Computed values

[r2SCAN+rVV10] C3H5CdCl3N2 [C2/c, No. 15]: hole mass (along a) = 0.90 m_e, hole mass (along b) = 4.8 m_e
[r2SCAN+U] Li4TiMoO6 [C2]: hole mass (along b) = 7.5 m_e, hole mass (at 14° from [101]) = 8.4 m_e, hole mass (at 14° from [10−1]) = 18 m_e